* Ag2 Al1 B1 O4 [I4̄, no. 82]: HSEsol net magnetic moment μ 0.00 μB/atom
* Pr4Ru3Rh12Hg9B8 [P6/mmm]: DFT (r2SCAN) (remark: 4f moments left out) net magnetic moment μ 0.00 μB/atom
* Al19 Sc4 Ti3 Zr2 [P4/mmm, no. 123]: DFT (r2SCAN) (remark: the magnetic order is undecided) net magnetic moment μ 0.04 μB/atom
* GaNb2O5 [P-1]: DFT (r2SCAN) (remark: the magnetic order is undecided) net magnetic moment μ 0.12 μB/atom
* Al4 Co3 Mn1 [R3̄m, no. 166]: DFT (r2SCAN) (remark: the magnetic order is undecided) net magnetic moment μ 0.00 μB/atom
* BiTa3Sb2O12 [C2/c]: DFT (r2SCAN) net magnetic moment μ 0.00 μB/atom
* Al2 Be2 C7 Zr4 [P3̄m1, no. 164]: DFT (r2SCAN) net magnetic moment μ 0.00 μB/atom
* Cl6 N2 Pb1 Ta2 [C2/m, no. 12]: r²SCAN+rVV10 net magnetic moment μ 0.00 μB/atom
* Au6 Mg2 Pd17 Ti3 [P4/mmm, no. 123]: DFT (r2SCAN) net magnetic moment μ 0.00 μB/atom
* ordered OsGe₀.₂₅Si₀.₇₅ [P2₁, no. 4]: DFT (r2SCAN) net magnetic moment μ 0.00 μB/atom
* Mn1 Sb2 [I4/mcm, no. 140]: DFT (r2SCAN) net magnetic moment μ 0.00 μB/atom
* Ca1 Cu15 Ga15 Te32 Zn1 [P1, no. 1]: DFT (r2SCAN) net magnetic moment μ 0.00 μB/atom
* Ba1 Bi2 O4 [C2/c, no. 15]: r²SCAN+U net magnetic moment μ 0.00 μB/atom
* Ge1 Mn1 Sr1 [P4/nmm, no. 129]: r²SCAN+rVV10 net magnetic moment μ 1.39 μB/atom
* Li1 O4 Tc1 [Cmcm, no. 63]: DFT (r2SCAN) net magnetic moment μ 0.00 μB/atom
* F8 Pb1 Y2 [C2/m, no. 12]: r²SCAN+rVV10 net magnetic moment μ 0.00 μB/atom
* As2 Mg2 Ra1 [P3̄m1, no. 164]: DFT (r2SCAN) net magnetic moment μ 0.00 μB/atom
* O32 Pd1 Sn12 Ti3 [Fmmm, no. 69]: r²SCANh net magnetic moment μ 0.00 μB/atom
* Ga1 Ge1 Pt2 Se8 [P2/m, no. 10]: DFT (r2SCAN) net magnetic moment μ 0.00 μB/atom
* Hf7 N9 Nb2 [I4mm, no. 107]: DFT (r2SCAN) net magnetic moment μ 0.00 μB/atom
* ordered Cs₀.₅Li₀.₅BC₇ [P6̄m2, no. 187]: DFT (r2SCAN) net magnetic moment μ 0.00 μB/atom
* HfTi2C2Bi2 [R-3m]: DFT (r2SCAN) net magnetic moment μ 0.00 μB/atom
* ordered BeGe₀.₅Si₀.₅As₂ [C2, no. 5]: r²SCAN+rVV10 net magnetic moment μ 0.00 μB/atom
* Au1 Ca6 Ga17 La6 O6 S36 [P1, no. 1]: hybrid DFT (HSE06) net magnetic moment μ 0.00 μB/atom
* Bi1 N1 Ti2 [Pmmn, no. 59]: DFT (r2SCAN) net magnetic moment μ 0.00 μB/atom
* Ca5 O15 Ta4 [P3̄m1, no. 164]: DFT (r2SCAN) net magnetic moment μ 0.00 μB/atom
* Cd2 Na3 O6 Sb1 [C2/m, no. 12]: DFT (r2SCAN) net magnetic moment μ 0.00 μB/atom
* Al5 Ni29 P5 [P4mm, no. 99]: DFT (r2SCAN) (remark: the magnetic order is undecided) net magnetic moment μ 0.08 μB/atom
* Ca2 Pt1 [I4/mcm, no. 140]: r²SCAN+rVV10 net magnetic moment μ 0.00 μB/atom
* Bi1 Ru3 Sb5 [Pmn2₁, no. 31]: r²SCAN+rVV10 net magnetic moment μ 0.00 μB/atom
* As12 Ga10 Mg3 [P3m1, no. 156]: DFT (r2SCAN) net magnetic moment μ 0.00 μB/atom
* ordered RhCd₀.₁₂₅Zn₀.₈₇₅Sb [Fm3̄m, no. 225]: r²SCAN+rVV10 net magnetic moment μ 0.00 μB/atom